Simulation summary

Compound & Space group & System & Theory & Result & measured \\
\hline
Li4SnSiS6 & P1 & +4.5% uniaxial strain along [100] & DFT (r2SCAN) & strong-absorption onset (α = 10 μm⁻¹) 3.025 eV; reflectance R at λ = 589 nm 16.05 %; refractive index at 589 nm 2.337; extinction coefficient k at 589 nm 0.000; refractive index at 193 nm 2.414; extinction coefficient k at 193 nm 1.230 & - \\
Ca$_{4}$TeSF$_{4}$ & Cmmm, no. 65 & +2.4% [010] uniaxial strain, lateral dimensions fixed & B3PW91 & strong-absorption onset (α = 10 μm⁻¹) 4.371 eV; reflectance R at λ = 589 nm 11.77 %; refractive index at 589 nm 2.044; extinction coefficient k at 589 nm 0.000; refractive index at 193 nm 2.774; extinction coefficient k at 193 nm 1.626 & - \\
Au$_{2}$GaAsSe$_{4}$ & I$\bar{4}$, no. 82 & using the Ag$_{2}$GaAsSe$_{4}$ cell parameters & DFT (r2SCAN) & strong-absorption onset (α = 10 μm⁻¹) 1.197 eV; reflectance R at λ = 589 nm 40.73 %; refractive index at 589 nm 2.858; extinction coefficient k at 589 nm 2.098; refractive index at 193 nm 2.026; extinction coefficient k at 193 nm 1.785 & - \\
silver disilicate & P2/c, no. 13 & ε_[010] = +3%, uniaxial & DFT-PBEsol & strong-absorption onset (α = 10 μm⁻¹) 1.726 eV; reflectance R at λ = 589 nm 21.85 %; refractive index at 589 nm 2.591; extinction coefficient k at 589 nm 0.604; refractive index at 193 nm 1.876; extinction coefficient k at 193 nm 1.000 & - \\
Tl$_{4}$CdHgSi$_{2}$Se$_{8}$ & P$\bar{4}$2m, no. 111 & using the Tl$_{4}$CdHgSi$_{2}$Te$_{8}$ cell parameters & evGW0@r²SCAN & strong-absorption onset (α = 10 μm⁻¹) 2.561 eV; reflectance R at λ = 589 nm 24.20 %; refractive index at 589 nm 2.937; refractive index at 193 nm 1.733; extinction coefficient k at 193 nm 1.664 & - \\
MgCdPb$_{2}$O$_{4}$ & Pmm2, no. 25 & using the MgCdSn$_{2}$O$_{4}$ cell parameters & sX-LDA & strong-absorption onset (α = 10 μm⁻¹) 1.825 eV; reflectance R at λ = 589 nm 26.90 %; refractive index at 589 nm 2.923; extinction coefficient k at 589 nm 0.778; refractive index at 193 nm 1.544; extinction coefficient k at 193 nm 1.127 & - \\
Ta2O5 & C2/m & at 3 GPa & TM & strong-absorption onset (α = 10 μm⁻¹) 3.293 eV; reflectance R at λ = 589 nm 18.57 %; refractive index at 589 nm 2.515; extinction coefficient k at 589 nm 0.002; refractive index at 193 nm 1.928; extinction coefficient k at 193 nm 1.212 & Ta2O5 (phase not stated) at ambient pressure: refractive index 2.28 (at 400 nm) \\
BaCaAl$_{4}$Se$_{4}$Te$_{4}$ & C222, no. 21 & - & DFT (r2SCAN) & strong-absorption onset (α = 10 μm⁻¹) 3.421 eV; reflectance R at λ = 589 nm 20.48 %; refractive index at 589 nm 2.654; extinction coefficient k at 589 nm 0.000; refractive index at 193 nm 1.828; extinction coefficient k at 193 nm 2.104 & - \\
K$_{2}$SrPbSn$_{2}$O$_{7}$ & P3, no. 143 & - & DFT (r2SCAN) & strong-absorption onset (α = 10 μm⁻¹) 3.437 eV; reflectance R at λ = 589 nm 10.14 %; refractive index at 589 nm 1.934; extinction coefficient k at 589 nm 0.000; refractive index at 193 nm 1.620; extinction coefficient k at 193 nm 0.625 & - \\
CdPbSeTe & P4/nmm, no. 129 & under 1 GPa & DFT (r2SCAN) & strong-absorption onset (α = 10 μm⁻¹) 1.536 eV; refractive index at 193 nm 1.314; extinction coefficient k at 193 nm 1.689 & - \\
BaSc2Te4O12 & P-1 & -3.6% uniaxial strain along [100], other dimensions held & mBEEF & strong-absorption onset (α = 10 μm⁻¹) 4.213 eV; reflectance R at λ = 589 nm 11.92 %; refractive index at 589 nm 2.055; extinction coefficient k at 589 nm 0.000; refractive index at 193 nm 2.290; extinction coefficient k at 193 nm 1.230 & - \\
Sn2MgO3 & Pmn21 & -1% biaxial strain in the (001) plane & LAK & strong-absorption onset (α = 10 μm⁻¹) 2.039 eV; reflectance R at λ = 589 nm 25.77 %; refractive index at 589 nm 2.927; extinction coefficient k at 589 nm 0.593; refractive index at 193 nm 1.665; extinction coefficient k at 193 nm 0.918 & - \\
RbNiO$_{6}$I & P312, no. 149 & under 4.5 GPa & DFT-PBEsol & strong-absorption onset (α = 10 μm⁻¹) 1.618 eV; reflectance R at λ = 589 nm 20.77 %; refractive index at 589 nm 2.411; extinction coefficient k at 589 nm 0.733; refractive index at 193 nm 1.110; extinction coefficient k at 193 nm 0.306 & - \\
LuInCu$_{2}$Te$_{4}$ & P2/m, no. 10 & - & DFT (r2SCAN) & strong-absorption onset (α = 10 μm⁻¹) 1.609 eV; reflectance R at λ = 589 nm 37.74 %; refractive index at 589 nm 3.754; extinction coefficient k at 589 nm 1.232; refractive index at 193 nm 1.430; extinction coefficient k at 193 nm 2.182 & - \\
CS2 & Cmce & -0.8% biaxial strain in the (001) plane & HLE16 & strong-absorption onset (α = 10 μm⁻¹) 3.729 eV; reflectance R at λ = 589 nm 12.47 %; refractive index at 589 nm 2.092; extinction coefficient k at 589 nm 0.000; refractive index at 193 nm 1.029; extinction coefficient k at 193 nm 0.003 & - \\
Ge2C3 & C2/m & - & hybrid DFT (HSE06) & strong-absorption onset (α = 10 μm⁻¹) 3.031 eV; reflectance R at λ = 589 nm 28.46 %; refractive index at 589 nm 3.286; extinction coefficient k at 589 nm 0.059; refractive index at 193 nm 3.160; extinction coefficient k at 193 nm 2.277 & - \\